crystal; space group; functional; isotropic shear modulus μ (Hill approximation) [GPa]; aggregate Young's modulus Y (VRH) [GPa]; stiffness matrix element C11 [GPa]; stiffness matrix element C12 [GPa]; stiffness matrix element C44 [GPa]; experiment
cubic CdSe; F-43m; PBE+D4; 13.90; 38.21; 60.89; 45.50; 20.64; "CdSe (F-43m): Young's modulus = 53 GPa (film, on GaSb (211)B substrate, nanoindentation); CdSe (P63mc): shear modulus = 15.3 GPa"